Compound	Symmetry	Case	Functional	Remark	E − E(P1 order, 50% unlike pairs) [meV/atom]
MgGa2Se3Te	No. 1	P1 order with 42% unlike pairs	HSE06	-	3.866
ZnIn3AsSe4	No. 1	P1 order with 39% unlike pairs	r2SCAN	-	10.07
BaAu2SiS3Se	No. 1	P1 order with 40% unlike pairs	LDA	doubtful: it includes the strain energy of another functional's geometry	-1.753
InGa3Al2As2Sb4	No. 1	P1 order with 43% unlike pairs	PBEsol	-	6.311